Computed values

Compound & Symmetry & System & Functional & Remark & Result & lab value \\
\hline
NaLaSn$_{2}$O$_{6}$ & Amm2 & - & DFT (PBE) & - & atomic volume 14 Å³ per atom & - \\
wurtzite CdS & P63mc & - & DFT (PBE) & - & ρ$_{calc}$ 4.594 g/cm³; mean nearest-neighbour distance 2.568 Å; a-axis lattice constant 4.200 Å; lattice parameter c 6.836 Å; average of the 4 shortest interatomic distances from the S site 2.569 Å & density 4.82 g/cm³ (hexagonal, 298 K), a = 4.135 Å (300 K) \\
PZT 50/50 & P4/mmm & - & mBJ & - & calculated smallest valence-to-conduction band gap at the same k-point 2.411 eV & - \\
cubic SrTiO3 & Pm-3m & - & SCAN & doubtful: it includes the strain energy of another functional's geometry & formation energy from the elements -3.5 eV per atom & formation enthalpy -398.9 kcal/mol \\
Zn4SeTe3 & R3m & +0.75% uniaxial strain along [0001] & DFT (PBE) & - & a-axis lattice constant 4.291 Å; lattice parameter c 42.35 Å; ρ$_{calc}$ 5.335 g/cm³; mean nearest-neighbour distance 2.605 Å; shortest Zn nearest-neighbour distance 2.496 Å; distance from zinc to the furthest atom in its first coordination sphere 2.687 Å & - \\
silver antimony sulfide & Pmmm & +2.4% (001) biaxial strain & DFT (PBEsol) & - & a-axis lattice constant 3.592 Å; lattice constant b 3.845 Å; lattice parameter c 7.080 Å; ρ$_{calc}$ 4.989 g/cm³; mean nearest-neighbour distance 2.501 Å; shortest Sb nearest-neighbour distance 2.701 Å & unstrained AgSbS2 (phase not stated): density 5.2 g/cm³ \\
orthorhombic tin monoselenide & Pnma & uniaxial [010] strain of +2.25%, laterally clamped & rev-vdW-DF2 & - & mean nearest-neighbour distance 2.769 Å; shortest Se nearest-neighbour distance 2.769 Å; distance from selenium to the furthest atom in its first coordination sphere 2.848 Å & - \\
Zn2C & Pnnm & - & PET-MAD-S 1.6 (machine-learned potential) & - & atomic volume 12 Å³ per atom & - \\